Simulation summary

phi-AgIn₂, uniaxially strained by +0.75% along [001] / r²SCAN / DOS near EF (about ±0.2 eV): 0.377 states/eV per atom
PdAuSb₂ in P-3m1 / HSE06 / DOS near EF (about ±0.2 eV): 0.325 states/eV per atom / average band velocity magnitude at EF: 9.052 10⁵ m/s
Nb₅Ir in Cmmm, 4 GPa / MGGAC / DOS near EF (about ±0.2 eV): 0.545 states/eV per atom
WMoAuAl₅ in Pmm2 / r2SCAN-L / DOS near EF (about ±0.2 eV): 0.191 states/eV per atom
SrZn2Ga2 in P4/nmm / GGA-PBEsol / DOS near EF (about ±0.2 eV): 0.334 states/eV per atom
Ag / LDA / DOS near EF (about ±0.2 eV): 0.249 states/eV per atom / average band velocity magnitude at EF: 14.74 10⁵ m/s / Voigt–Reuss–Hill shear modulus: 37.64 GPa / aggregate Young's modulus Y (VRH): 103.4 GPa / C11: 159.9 GPa / C12: 124.3 GPa; vs experiment: shear modulus = 27 GPa, Young's modulus = 82.7 GPa (isotropic), C11 = 122.2 GPa (fcc, single crystal, 298 K, adiabatic), C12 = 90.7 GPa (single crystal)
Nb₃Ti₂Mo₂ in R-3m, keeping the Nb₃W₂Mo₂ lattice / BEEF-vdW / DOS near EF (about ±0.2 eV): 1.179 states/eV per atom
CoNiFe₆ in Cmmm, applied [010]–[100] shear of +4.5% / r2SCAN+rVV10 / DOS near EF (about ±0.2 eV): 0.586 states/eV per atom / spin polarization P close to the Fermi level: -55.81 % / highest spin magnetic moment among all atomic sites: 2.859 Bohr magnetons